Computed values

- adsorbate-free TiN(100) paired with non-crystalline SiO2 bearing 4.1 OH per square nanometre, initial uptake of (1-ethyl-1,4-cyclohexadiene)(ethylbenzene)ruthenium after the inhibitor ethanol (100 Pa; a layer with a one-molecule gap in each cell wherever it stays), precursor pressure of 10 Pa: transition-state theory on optB88-vdW//r²SCAN+rVV10 (no better than guessing on published processes) (remark: r2SCAN+rVV10 missed its lab check on sticking probabilities; first steps on ideal surfaces, not a film's selectivity; one patch of a glass that a learned potential made; the reference surface relaxed to a lower form; the slab has a lower form; this approach missed its lab check on selectivity; uptake on SiO2 is rough; uptake on TiN(100) may be too low) base-10 logarithm of the TiN(100)-to-SiO2 uptake rate ratio at 150 °C -42.5